Computed values

1. hexagonal Y₃CuSiS₇ (space group No. 173), element: S, site: S3: BSE on r2SCAN depth of the S K edge's first peak under the conduction band by the Bethe-Salpeter equation -1.8 eV, linear dichroism of the S K edge 0.04 Mb
2. orthorhombic Pt₂Al (space group No. 51): r2SCAN root-mean-square Fermi velocity 3.46 10⁵ m/s, plasma frequency along a 1.95 eV, plasma frequency along b 2.10 eV, plasma frequency along c 1.67 eV